Simulation summary

Calculations on Br(I) in monoclinic NaH₂I (space group P2₁/m) (site fraction 1/8) with r2SCAN+D3(BJ) yield a substitutional energy of -0.5 eV.

With PBEsol, we obtain for Ni substituting for Si in Ag2ZnSiO4 (space group Pc) (1 in 4) a substitutional energy of 7.9 eV.

Calculations on RuIrNi2Al4 (space group R-3m) with PBEsol yield a theoretical band gap of 0.0 eV.

With r²SCAN, we obtain for the (110) surface plane of tetragonal ZrTi₄Fe₅ (space group P4/mmm) (6.3 Å thick film) (remark: doubtful) a total magnetic moment per atom of 0.4 Bohr magnetons per atom.

Calculations on tetragonal YPdAuAg (space group I4̄m2) with HSE06 yield a theoretical band gap of 0.0 eV.

Calculations on I(Te) (site 1 of 3) in monoclinic WMoSTe₃ (space group Cm) (site fraction 1/12) with GAM (remark: doubtful) yield a net spin magnetic moment per cell of 0.111 Bohr magnetons and a largest on-site spin moment of 0.104 Bohr magnetons.

Calculations on a slab cut parallel to the (101̄0) plane of Cu₅Al (approximately 8 Å in thickness, {11-20}-oriented in the parent hexagonal frame, ruthenium in place of the outermost copper) with r²SCAN yield a near-Fermi-level density of states (DOS, window half-width ≈ 0.2 eV) of 0.711 states/eV per atom.

With PET-OMat-S (machine-learned potential), we obtain for neutral Va(Pd) in pyrite-type PdN₂ (in the palladium-rich limit, using a cell of 48 atoms) an E_form of -0.4 eV.

Calculations on Pt(Ta) in orthorhombic LaTaO₄ (site fraction 1/4) with DD-r2SCANH yield a theoretical HOMO-LUMO gap of 2.335 eV, a net spin magnetic moment per cell of 1 Bohr magnetons and a largest on-site spin moment of 0.566 Bohr magnetons.

Calculations on monoclinic Y₅ScAs₃Te₃ (space group Cm) with r²SCAN yield an E_f of -1.7 eV per atom.

With HSE06, we obtain for monoclinic In₃Al₆BC₂ (space group C2/m) a cell volume per atom of 17 Å³/atom.

With r2SCAN+D3(BJ), we obtain for VAlO3 (space group P21/m) (remark: not the ground state; doubtful) a hole effective mass (harmonic mean over directions) of 2.894 m_0.

Calculations on the (111) surface of Ti6Ga2C (space group Fm-3m) (9.4 Å film) with PBEsol yield an average nearest-neighbor distance of 2.229 Å, a film thickness measured between the outermost atomic centers of 7.123 Å and a min. internuclear distance of 2.033 Å.

Calculations on a neutral Eu vacancy (next to 3 Cu, 6 P and 3 Zn) in Eu3Cu2Zn2P4 (space group P-3m1) (33-atom cell) with PBEsol yield a mean radial shift ⟨Δr⟩ of the defect's first neighbours (negative if inward) of -0.023 Å and a maximum host-atom displacement of 0.096 Å.

With PBEsol, we obtain for the (110) surface of Sc8FeCu2 (space group C2/m) (8.9 Å film) a specific surface energy of 1.5 J/m2.

Calculations on neutral Va(Rh) in tetragonal Ba₃Rh₂O₇ (space group I4/mmm) (pure-element reservoirs, 24-atom supercell) with SevenNet-0 (machine-learned potential) yield an E_form of 2.9 eV.

Calculations on the (110) surface plane of tetragonal Cr₂Co (space group I4/mmm) (8.5 Å thick film) with r²SCAN yield a work function Φ of 4.6 eV.

With r2SCAN+SOC, we obtain for Lu(Y) (next to 8 Mg and 6 Y) in tetragonal SrMg₅Y₄ (space group P4/mmm) (site fraction 1/16) a near-Fermi-level density of states (DOS, window half-width ≈ 0.4 eV) of 0.931 states/eV per atom.

With r2SCAN+SOC, we obtain for a neutral La vacancy (13-fold site) in MgLa2Y (space group C2/m) (32-atom cell, from the pure elements) (remark: doubtful: it includes the strain energy of another functional's geometry) an E_form of 1.9 eV.

Calculations on MgCdGe2P4 (space group I-4) with RS-DDH yield a theoretical widest band gap in the vicinity of the Fermi level of 1.983 eV and a theoretical HOMO-LUMO gap of 1.983 eV.

With MACE-MPA-0 (machine-learned potential), we obtain for the (10-10) surface of Zr2V3Pt (space group P63/mmc) (8.8 Å film) a specific surface energy of 1.9 J/m2.

With optPBE-vdW, we obtain for hexagonal La₃NiIn₃Ge₂ (space group P6̄2m) (remark: doubtful: it includes the strain energy of another functional's geometry) an E_f of -0.6 eV per atom.

Calculations on Se(Ag) in stannite Ag₂ZnSnS₄ (site fraction 1/10) with PBEsol yield a theoretical HOMO-LUMO gap of 0.000 eV.

Calculations on the (112̄0) surface plane of trigonal CoAu₃Al₆ (space group P3m1) (6.3 Å thick film) with BEEF-vdW yield a theoretical band gap of 0.0 eV.

Calculations on a neutral Zn vacancy in YPd2Zn4 (space group P42/mnm) (28-atom cell) with HSE06 yield a near-Fermi-level density of states (DOS, window half-width ≈ 0.4 eV) of 0.333 states/eV per atom.

With r2SCAN+rVV10, we obtain for 6R-TaS₂ a near-Fermi-level density of states (DOS, window half-width ≈ 0.4 eV) of 0.510 states/eV per atom.

Calculations on I(Te) (site 1 of 7) in triclinic Bi₃Sb₃S₂Te₇ (space group P1) (site fraction 1/14) with mBEEF (remark: doubtful: it includes the strain energy of another functional's geometry) yield a substitutional energy of 0.1 eV.

With r²SCAN, we obtain for Ag(Cu) in trigonal YScCu₂O₄ (space group P3̄m1) (site fraction 1/8) (remark: doubtful: it includes the strain energy of another functional's geometry) a substitutional energy of 0.5 eV.

Calculations on the (001) surface plane of orthorhombic PtSi₂ (space group Pnnm) (12.5 Å thick film) with HSE12+SOC yield a work function Φ of 4.8 eV.

Calculations on the (100) surface plane of tetragonal MgIrGe (space group P4/nmm) (10.2 Å thick film) with r²SCAN yield a near-Fermi-level density of states (DOS, window half-width ≈ 0.2 eV) of 0.366 states/eV per atom.

With PBEsol, we obtain for Fe substituting for Au in Nb3Au2 (space group I4/mmm) (1 in 10) a near-Fermi-level density of states (DOS, window half-width ≈ 0.4 eV) of 0.743 states/eV per atom, a spin polarisation near the Fermi level of -7.12 %, a net spin magnetic moment per cell of 1.76 Bohr magnetons and a largest on-site spin moment of 1.869 Bohr magnetons.

Calculations on the (010) surface plane of orthorhombic Ca₂PtP (space group Amm2) (4.3 Å thick film) with LDA (remark: doubtful: it includes the strain energy of another functional's geometry) yield a specific surface energy of 1.1 J/m2.